First-principles data

Compound & Symmetry & Method & Result \\
\hline
HoAuTeS & P3m1 & r²SCAN+rVV10 & average volume per atom 26.4 Å³ per atom \\
Hf3TaAl2C2 & P3m1 & r²SCAN & theoretical E$_{gap}$ 0.00 eV \\